Simulation summary

intermetallic HfCu₄Zn₄ [#139], (100) facet, 8.4 Å slab by r²SCAN → surface energy 1.6 J/m^2
barium zirconium phosphide BaZrP₂ [#166], (112̄0) facet, 9.8 Å slab by PET-OMAD-S (machine-learned potential) → surface energy 0.9 J/m^2
TiIrZn2 [F-43m], (110) surface, 6.5 Å film by HSE06 (remark: doubtful: it includes the strain energy of another functional's geometry) → surface energy 1.7 J/m^2
scandium tin oxide Sc₆Sn₂O [#225], (111) facet, 20.5 Å slab by HSE06 (remark: doubtful: it includes the strain energy of another functional's geometry) → surface energy 1.1 J/m^2
intermetallic CaCu₄Zn₄ [#87], (101) facet, 7.6 Å slab by PBEsol → surface energy 1.3 J/m^2
MoPAs [#12], (110) facet, 5.9 Å slab by r²SCAN → surface energy 1.3 J/m^2
intermetallic TaCoCuAl [#216], (110) facet, 10.5 Å slab by WC (remark: doubtful: it includes the strain energy of another functional's geometry) → surface energy 2.5 J/m^2
copper antimonide Cu₅Sb [#12], (010) facet, 3.7 Å slab by r²SCAN → surface energy 1.2 J/m^2
RhPt8Al2 [C2/m], (001) surface, 17.7 Å film by HSE06 (remark: doubtful: it includes the strain energy of another functional's geometry) → surface energy 1.9 J/m^2
hexagonal germanium dioxide, (101̄1) facet, 13.8 Å slab by PBEsol+D3 (remark: doubtful: it includes the strain energy of another functional's geometry) → surface energy 1.4 J/m^2
V4AuAsN2 [P-6m2], (11-20) surface, 7.5 Å film by PET-MAD-S 1.6 (machine-learned potential) → surface energy 1.8 J/m^2
intermetallic Ti₂TaCo₃ [#74], (001) facet, 5.9 Å slab by r²SCAN → surface energy 2.4 J/m^2
intermetallic NbSn₂ [#139], (100) facet, 5.4 Å slab by HSE06 (remark: doubtful: it includes the strain energy of another functional's geometry) → surface energy 1.4 J/m^2
nickel vanadium oxide NiVO₄ [#12], (001) facet, 18.0 Å slab by HSE06 (remark: doubtful: it includes the strain energy of another functional's geometry) → surface energy 0.3 J/m^2
intermetallic ZrAg₅ [#123], (110) facet, 4.1 Å slab by r²SCAN → surface energy 1.2 J/m^2
hafnium ruthenium silicide HfRuSi [#62], (010) facet, 6.1 Å slab by HSE06 (remark: doubtful: it includes the strain energy of another functional's geometry) → surface energy 2.8 J/m^2
intermetallic HfZrMoZn [#216], (110) facet, 7.0 Å slab by HSEsol+SOC (remark: doubtful: it includes the strain energy of another functional's geometry) → surface energy 2.1 J/m^2
TiSe (titanium monoselenide) [#187], (112̄0) facet, 8.4 Å slab by HISS (remark: doubtful: it includes the strain energy of another functional's geometry) → surface energy 1.1 J/m^2
intermetallic WMoRu₆ [#164], (101̄0) facet, 9.4 Å slab by PET-OMAD-S (machine-learned potential) → surface energy 3.1 J/m^2
InAlAsSb [Pmn21], (110) surface, 11.2 Å film by LDA (remark: doubtful: it includes the strain energy of another functional's geometry) → surface energy 0.6 J/m^2
intermetallic Ru₂CoAl₃ [#164], (101̄0) facet, 10.8 Å slab by MACE-MPA-0 (machine-learned potential) → surface energy 2.6 J/m^2
intermetallic CaSc₂Pd₂ [#127], (100) facet, 11.7 Å slab by HSE06 (remark: doubtful: it includes the strain energy of another functional's geometry) → surface energy 1.1 J/m^2
VPd2NiGe2 [P-4m2], (001) surface, 19.9 Å film by HSE06 (remark: doubtful: it includes the strain energy of another functional's geometry) → surface energy 0.8 J/m^2
calcium zinc germanide CaZnGe [#194], (112̄0) facet, 6.4 Å slab by HSE06 (remark: doubtful: it includes the strain energy of another functional's geometry) → surface energy 1.1 J/m^2